First-principles data

When CoNi3Rh2Zn6 [Immm] is calculated with SOGGA, the calculated band gap is 0.00 eV.